With DFT-r2SCAN, we obtain for Mg<sub>2</sub>SSe in P4/mmm (+1.5% uniaxial strain along [110]) an average electron effective mass of 0.32 m_e.

Calculations on Fe3PtNi2 in C2/m with EAM (force field) yield a Hill shear modulus of 46.31 GPa and a modulus of elasticity (Hill average) of 126.8 GPa.

With DFT-r2SCAN, we obtain for AlB<sub>3</sub>N<sub>4</sub> in Imm2 (at 4.5 GPa) (remark: doubtful) an average electron effective mass of 0.82 m_e.

Calculations on BaSrZrTiO<sub>6</sub> in Pmm2 with PBE+U (remark: doubtful: the result may have an error that comes from the set-up or the analysis) yield an average electron effective mass of 1.08 m_e.

With DFT-PBEsol, we obtain for FeZn3C4 in Immm (at 8 GPa) a lattice constant a of 3.398 Å, a lattice constant b of 4.241 Å, a lattice parameter c of 10.40 Å, a mass density of 6.646 g/cm³, a ⟨d<sub>NN</sub>⟩ of 1.745 Å and a minimum first-shell distance around Zn of 2.147 Å.

Calculations on germanium-I with DFT-r2SCAN yield a mass density of 5.272 g/cm³, a ⟨d<sub>NN</sub>⟩ of 2.458 Å, a lattice constant a of 5.677 Å and a ⟨d<sub>NN</sub>⟩ (Ge site, 4-fold coordination) of 2.458 Å. As measured, it has a density of 5.3267 g/cm³ (diamond, 300 K) and a = 5.658 Å (diamond, table headed low temperature).

With DFT-PBEsol, we obtain for In2AuCl3 in P-3m1 (at 1.5 GPa) a V/N of 25.2 Å3/atom.

Calculations on In<sub>2</sub>AlN<sub>3</sub> in P-3m1 (at 8 GPa) with GW (G₀W₀@PBE) yield a calculated minimum direct energy gap of 1.916 eV.

Calculations on GeSi4C5 in R3m with DFT-PBE yield a V/N of 10.8 Å3/atom.

Calculations on CuCrOS in Pm with DFT-PBEsol yield a V/N of 12.6 Å3/atom.

With DFT-PBEsol, we obtain for Mg3Sb2 in P-3m1 (+1.6% uniaxial strain along [0001], other dimensions held) a minimum optical phonon frequency ω<sub>min</sub> at the Γ point (imaginary modes negative) of 73.76 cm⁻¹.

Calculations on AlP in R-3m with DFT-r2SCAN yield a V/N of 15.0 Å3/atom.

Calculations on TaWCN in R3m with DFT (LDA) yield a D(E) averaged from about 0.2 eV below to about 0.2 eV above E<sub>F</sub> of 0.320 states/eV per atom and a ⟨v<sub>F</sub>⟩ of 6.692 10⁵ m/s.

With DFT-PBEsol, we obtain for γ-TaNO (+1.6% uniaxial strain along [001], other dimensions held) an average electron effective mass of 1.13 m_e.

Calculations on CoPd<sub>3</sub>AgCd<sub>3</sub> in P4mm with PET-OMat-S (machine-learned potential) yield a B<sub>0</sub> of 94 GPa.

With SCAN, we obtain for Pb<sub>2</sub>CGe in R3m (+3.6% shear strain between [0001] and [1-100]) (remark: doubtful: it includes the strain energy of another functional's geometry) a strain energy of 2.355 meV/atom.